DFT results

According to HSE06, the (110) facet of Cu2Ga2TeSe3 [C2] (terminated by Se over Ga and Se, from the bulk band edges) has an ionisation energy of 5.61 eV. Experiment gives BaO (Fm-3m) an ionisation energy of 5 eV (photoemission threshold). According to HSE06, the (0001) facet of BaO [P63/mmc] (terminated by BaO over BaO, from the bulk band edges) has an ionisation energy of 3.63 eV. In experiments on Te (P3121), the ionisation energy is 4.9 eV (photoemission threshold). According to r2SCAN+rVV10, the (11-20) surface of Te [R-3] (ending in Te over Te and Te, from the bulk band edges) has an ionisation energy of 4.96 eV. According to HSE06, the (110) facet of CaCrO4 [I41/amd] (terminated by 2 O over CaCr, from the bulk band edges) has an ionisation energy of 8.70 eV. According to HSE06, the (0001) surface of Cs3Cr2Cl9 [P63/mmc] (ending in Cs over 3 Cl, from the bulk band edges) has an ionisation energy of 7.52 eV. According to r2SCAN+U, the (01-12) facet of Mg5Ni3O8 [R-3m] (terminated by Mg3NiO4 over Mg2Ni2O4, from the bulk band edges) has an ionisation energy of 4.99 eV. At the HSE06 level, the (110) surface of CaScO(AsO4) [C2/c] (ending in O over CaOAs, from the bulk band edges) shows an ionisation energy of 8.03 eV. At the r2SCAN+rVV10 level, the (100) facet of Cs(C2HO4)(C2H2O4)·2H2O [P-1] (terminated by CsH (out of CsH2) over O, from the bulk band edges) shows an ionisation energy of 6.45 eV. At the HSE06 level, the (110) facet of Sn2WO5 [P21/c] (terminated by SnO over O, a half layer of Sn2O2 and SnWO, from the bulk band edges) shows an ionisation energy of 6.19 eV. At the r2SCAN+rVV10 level, the (001) facet of AgMg2AlSe4 [I-42m] (terminated by a half layer of Mg over 2 Se, from the bulk band edges) shows an ionisation energy of 7.11 eV. According to HSE06, the (30-1) facet of Cd2Zn2TeSe3 [C2] (terminated by Cd2Zn2TeSe3 over Cd2Zn2TeSe3, from the bulk band edges) has an ionisation energy of 6.05 eV. At the HSE06 level, the (210) facet of Cd4TeSe3 [P-43m] (terminated by Se (out of TeSe) over Cd, a half layer of Se and Cd, from the bulk band edges) shows an ionisation energy of 6.67 eV. At the HSE06 level, the (0001) facet of Y3Mg2TiS8 [R-3m] (terminated by a half layer of Ti over Mg, from the bulk band edges) shows an ionisation energy of 5.27 eV. At the r2SCAN+rVV10 level, the (20-1) surface of PdSiS3 [C2/m] (ending in S over Pd, from the bulk band edges) shows an ionisation energy of 6.10 eV. At the HSE06 level, the (10-11) surface of La2Si3O9 [P63/m] (ending in SiO over O, from the bulk band edges) shows an ionisation energy of 7.46 eV. At the HSE06 level, the (20-1) facet of Sb2S3 [C2/m] (terminated by Sb over Sb and S, from the bulk band edges) shows an ionisation energy of 5.40 eV. According to r²SCAN, the (101) surface of Ag2ZnSnS4 [I-42m] (ending in S over Sn, from the bulk band edges) has an ionisation energy of 6.01 eV. At the HSE06 level, the (100) facet of LiCaGaN2 [P21/c] (terminated by LiGa over N, from the bulk band edges) shows an ionisation energy of 4.10 eV. At the HSE06 level, the (111) surface of LiAuS [Fddd] (ending in half a plane of Au over Li, from the bulk band edges) shows an ionisation energy of 5.55 eV. At the HSE06 level, the (31-40) surface of Ba3InCl3F6 [P63/m] (ending in 2 Cl over BaCl (out of BaClF6), 2 F (out of BaClF6), Ba, Ba, In, 2 Cl, BaClF4 (out of BaClF6), 6 F (out of BaClF6) and Ba, from the bulk band edges) shows an ionisation energy of 7.52 eV. According to r2SCAN+rVV10, the (210) surface of luzonite-type In3GaAs4 [P-43m] (ending in As over InGa, from the bulk band edges) has an ionisation energy of 4.89 eV. According to HSE06, the (100) facet of MoSi2O6 [C2/c] (terminated by O over Mo, from the bulk band edges) has an ionisation energy of 5.94 eV. At the HSE06 level, the (100) surface of CuTe2I [P21/c] (ending in I over Cu, from the bulk band edges) shows an ionisation energy of 6.28 eV. According to HSE06, the (101) surface of KTlBr4 [Pnna] (ending in K over Br, from the bulk band edges) has an ionisation energy of 6.82 eV. According to r2SCAN+U, the (101) facet of BaCrF4 [I4/mcm] (terminated by a half layer of Cr over F, from the bulk band edges) has an ionisation energy of 4.65 eV. At the HSE06 level, the (101) surface of BaPr2MnS5 [I4/mcm] (ending in Pr over S, from the bulk band edges) (remark: 4f levels left out) shows an ionisation energy of 4.69 eV. At the r²SCAN level, the (110) facet of PdP2 [C2/c] (terminated by P over P and Pd, from the bulk band edges) shows an ionisation energy of 5.34 eV. According to HSE06, the (10-10) facet of BiRuSbO6 [P-31c] (terminated by a half layer of Bi2O4 over RuSb, from the bulk band edges) has an ionisation energy of 5.96 eV. At the HSE06 level, the (101) surface of SmMg2H7 [P41212] (ending in 3 H over H, from the bulk band edges) (remark: 4f levels left out) shows an ionisation energy of 5.92 eV. At the r²SCAN level, the (101) surface of Zr2Pt2GaBi [I-42d] (ending in half a plane of Pt over ZrBi, from the bulk band edges) shows an ionisation energy of 4.33 eV. At the r²SCAN level, the (100) facet of CaTaO2N [Pmc21] (terminated by CaO over N, from the bulk band edges) shows an ionisation energy of 3.03 eV. At the r²SCAN level, the (001) facet of double perovskite Sr2MgWO6 [I4/m] (terminated by Sr2O2 over MgWO4, from the bulk band edges) shows an ionisation energy of 4.77 eV.